Calculated properties

According to r²SCAN+rVV10, As2NPtSr6 (space group P2_1/c) has a V/N of 29.5 Å3/atom.